First-principles data

compound	symmetry	system	theory	remark	E_vac − E_VBM [eV]
BiSc₂SbTe₆	#6	sheet, 2 layers	TM	doubtful	3.61
B₂PSb(112̄0) slab	#160	10.4 Å film	rSCAN	-	4.89